Formula	Symmetry	System	Theory	Result
tetragonal Cs$_2$AsOF$_5$	#107	-	DFT-PBEsol	E$_f$ -2.4 eV per atom
orthorhombic PtCu$_2$Al$_4$	#65	-	DFT-r2SCAN	E$_f$ -0.5 eV per atom
RuPdZn2	P4/mmm	-	MS-B86bl	DOS near E$_F$ (about ±0.2 eV) 0.836 states/eV per atom; average v$_F$ 3.453 10⁵ m/s
monoclinic Mg$_3$CdS$_3$Se	#8	-	PET-OMAD-S (machine-learned potential)	E$_f$ -1.2 eV per atom
monoclinic CaSb$_2$S$_3$O	#8	-	DFT-r2SCAN	calculated min. direct gap 1.760 eV
Au2ZnSiSe4	I-4	-	DFT-HSE06	ρ 6.973 g cm⁻³; mean NN distance 2.402 Å; unit cell dimension a 5.870 Å; c-axis lattice parameter 11.10 Å; Se-site bond length averaged over the 4 nearest neighbours 2.503 Å
monoclinic VIr	#11	-	DFT-PBEsol	E$_f$ -0.5 eV per atom
monoclinic Na$_2$AcLuSe$_4$	#10	-	optB86b-vdW	directionally averaged hole effective mass (harmonic mean) 0.493 m_0
cubic LiRh$_2$Ge	#225	on the lattice of LiCu2Ge	PBEsol+DMFT	largest local d moment surviving at long times in the paramagnet 0.026 μ_B; max. instantaneous d moment 1.139 μ_B; effective mass enhancement 1.105
tetragonal AlB$_2$N$_2$P	#119	+1.5% uniaxial strain along [110]	mBJ	calculated band gap E$_g$ 2.2 eV
orthorhombic TiTaW$_2$Si$_2$	#42	-	AM05	DOS near E$_F$ (about ±0.2 eV) 0.759 states/eV per atom
orthorhombic MoWGe$_4$	#65	-	DFT-PBEsol	E$_f$ -0.1 eV per atom
trigonal CSi$_3$	#156	-	DFT-r2SCAN	DOS near E$_F$ (about ±0.2 eV) 0.182 states/eV per atom; average v$_F$ 4.880 10⁵ m/s
tetragonal In$_3$As$_2$Sb	#119	-	DFT-PBEsol	elastic stiffness coefficient c$_{44}$ 30.74 GPa; Poisson's ratio ν$_H$ in the Hill approximation 0.298; empirical Vickers hardness estimate 3.579 GPa; speed of sound (longitudinal, polycrystalline) 3.827 km s⁻¹; transverse sound velocity v$_t$ of the polycrystalline aggregate 2.052 km s⁻¹; Debye temperature Θ$_D$ from the average sound velocity 218.9 K
trigonal MgCdHgSe$_3$	#156	-	PET-OMat-S (machine-learned potential)	frequency of the lowest Γ-point optical mode (negative values denote imaginary frequencies) 25.62 1/cm; lattice thermal conductivity at 300 K, averaged over x, y and z 2.107 W/mK; κ$_{ph}$(300 K) perpendicular to the c axis 2.523 W/mK; phonon thermal conductivity along the c-axis at 300 K 1.274 W/mK; average κ$_L$ at 300 K (isotopically pure) 2.142 W/mK
hexagonal Ta$_3$Co$_2$In$_3$	#189	-	DFT-r2SCAN	DOS near E$_F$ (about ±0.2 eV) 0.360 states/eV per atom; spin polarization P close to the Fermi level -5.72 %; largest single-site spin moment (m$_{max}$) 1.183 μ_B